First-principles data

Calculations on monoclinic IrSiTe (No. 14) with PBEsol yield a formation energy of -0.53 eV per atom.
Calculations on rhombohedral Pd3Co2CuIn6 (No. 148) with SevenNet-l3i5 (machine-learned potential) yield a formation energy of -0.11 eV per atom.
Calculations on orthorhombic CaO4Br2 (No. 68) with r²SCAN+D3(BJ) yield a formation energy of -0.94 eV per atom.
Calculations on trigonal KTlS (No. 156) with r²SCAN yield a formation energy of -0.86 eV per atom.
With rev-vdW-DF2, we obtain for trigonal In3PSb2 (No. 156) a formation energy of -0.06 eV per atom.
With PBEsol, we obtain for orthorhombic In2GaSb3 (No. 44) a formation energy of -0.08 eV per atom.
Calculations on trigonal CdLaPt2Al2 (No. 164) with SevenNet-l3i5 (machine-learned potential) yield a formation energy of -0.87 eV per atom.
With HSE06, we obtain for Ti3IrAgIn3 (P-6) a formation energy of -0.36 eV per atom.
Calculations on monoclinic ordered AgInSe1.5Te0.5 (No. 5) with LDA (remark: doubtful: it includes the strain energy of another functional's geometry) yield a formation energy of -0.28 eV per atom.
With MS2, we obtain for orthorhombic CsAuZnTe2 (No. 67) (remark: doubtful: it includes the strain energy of another functional's geometry) a formation energy of -0.56 eV per atom.
Calculations on tetragonal Mo2PtRh (No. 139) with LDA yield a formation energy of -0.29 eV per atom.
Calculations on hexagonal SrMgGa4 (No. 191) with r²SCAN+SOC yield a formation energy of -0.36 eV per atom.
With HSE06, we obtain for LaSi2 (P63mc) (remark: doubtful: it includes the strain energy of another functional's geometry) a formation energy of -0.52 eV per atom. Experimentally, LaSi2 (I41/amd) has a formation enthalpy of -44.4 kcal/mol (298 K).
With r²SCAN, we obtain for trigonal Ge11C5 (No. 156) a formation energy of 1.05 eV per atom.
With LDA, we obtain for tetragonal ordered ZrTiSi0.25Ge0.75 (No. 107) a formation energy of -0.83 eV per atom.
With PBEsol, we obtain for monoclinic Rb2HfCl2Br4 (No. 12) a formation energy of -1.87 eV per atom.
With r²SCAN, we obtain for Ac4N2O2BrCl (Cm) a formation energy of -2.62 eV per atom.
Calculations on tetragonal Ti4RhAu3 (No. 139) with PBEsol yield a formation energy of -0.48 eV per atom.
Calculations on tetragonal BeHg3Te4 (No. 121) with r²SCAN yield a formation energy of -0.25 eV per atom.
Calculations on Zn3SeTe2 (P63mc) with WC yield a formation energy of -0.48 eV per atom.
Calculations on Li3H3ICl2Br3 (Cm) with LDA yield a formation energy of -1.36 eV per atom.
Calculations on rhombohedral BaPd (No. 166) with PET-OMat-S (machine-learned potential) yield a formation energy of -0.48 eV per atom.
Calculations on VNO5 (P4/nmm) with rVV10 yield a formation energy of -1.03 eV per atom.
With r²SCAN+rVV10, we obtain for Ni2CrS4 (I-42m) a formation energy of -0.57 eV per atom.